Q: What does PBE give for SrZnPH (P4/nmm)?
A: The calculated least direct gap is 0.82 eV.

Task: estimate the PBE result for tetragonal K$_{2}$MnCrSe$_{4}$ (#82).
Answer: largest atomic moment 3.87 μB, magnetisation 0.34 T, size of the spin polarisation at Fermi level 100 % and lead of parallel spins over the best other order 9 meV per magnetic atom

Q: What does r2SCAN+U give for trigonal GdScWO$_{6}$ (#150)?
A: The energy of formation is -3.23 eV per atom.

Q: What does r²SCAN give for BaMgPH (P4/nmm)?
A: The volume is 22.2 Å³ per atom.

Task: estimate the r2SCAN+rVV10 result for cubic CrSb$_{3}$ (#204).
Answer: net moment 0.75 μB per atom

Q: What does r²SCAN give for ThFe2P2 (I4/mmm)?
A: The density is 8.79 g/cm³, the energy above competing phases is 40 meV/atom, the cohesive energy is 5.27 eV/atom and the states at Fermi level is 0.40 per eV per atom.

Q: What does PBE give for matlockite-type terbium oxide chloride?
A: The density is 6.70 g/cm³ and the energy above competing phases is 33 meV/atom.

Q: What does r2SCAN+rVV10 give for orthorhombic cesium strontium bromide (#63)?
A: The net moment is 0.00 μB per atom.

Task: estimate the PBE result for rhombohedral Nb$_{9}$C$_{8}$S$_{2}$ (#166).
Answer: energy of formation -0.63 eV per atom

Q: What does LDA against the same mixture give for rhombohedral LiH$_{6}$AsO$_{6}$ (#146) (compare: mixture)?
A: The energy in LDA above the mixture of its competing phases is 29 meV per atom.

Q: What does r2SCAN+U give for orthorhombic Al$_{2}$VBO$_{6}$ (#62)?
A: The energy of formation is -3.01 eV per atom.

Q: What does r2SCAN+U+rVV10 give for Cr(AsF6)F2 (C2/c)?
A: The volume is 15.5 Å³ per atom.

Q: What does r²SCAN give for CaEu2Cl2F4 (I4/mmm)?
A: The volume is 17.3 Å³ per atom.

Task: estimate the r²SCAN result for orthorhombic GdPdAl$_{2}$ (#63).
Answer: largest atomic moment 7.15 μB, magnetisation 1.14 T, size of the spin polarisation at Fermi level 44 % and lead of parallel spins over the best other order 24 meV per magnetic atom

Q: What does r2SCAN+rVV10 give for Rb2CuVS4 (Fddd) (remark: the crystal is unstable)?
A: The energy to give off solid S is 1.21 eV per S atom.

Task: estimate the r²SCAN result for tetragonal YAu$_{2}$ (#139).
Answer: bulk modulus 108 GPa